Computed values

ωB97M-V/SMD//B3LYP-D4 predicts that the first intermediate in the aqueous cleavage of the Hf-O bond of Hf(OSiH3)2(OH)-OSiH3 (a cluster model of a silicate of Hf) by H2O2 (keeping its O-O bond) (3 further explicit waters, etchant at 1 mol/L, a path on which the metal first binds the new group; at this point: with the bond whole and a new group other than water on the metal) has a WBI of the Hf–O bond to the leaving group of 0.74, an IAO partial charge of the central Hf of 1.67 e and a q_IAO(leaving O) of -0.95 e. ωB97M-V/SMD//B3LYP-D4 predicts that the second transition state in the aqueous cleavage of the Hf-O bond of Hf(OH)3-OTi(OH)3 (a cluster model of doped or mixed HfO2) by H3PO4 (3 further explicit waters, etchant at 1 mol/L, a path on which the metal first binds the new group; at this point: H transfer) has a WBI of the Hf–O bond to the leaving group of 0.44, an IAO partial charge of the central Hf of 1.73 e and a q_IAO(leaving O) of -0.77 e.